Computed values

Compound; System; Functional; Bond length between Mn and the ligand O atom [Å]; min. Mn–water bond length [Å]; Mn–H2O bond length (max) [Å]
[Mn(HO2)(H2O)5]+ in water; "octahedral, sextet, ligand bound by 1 O, protonated at O; ligand, in any protonation state: peroxide"; B3LYP-D4/C-PCM with no outer waters; 2.076; 2.229; 2.258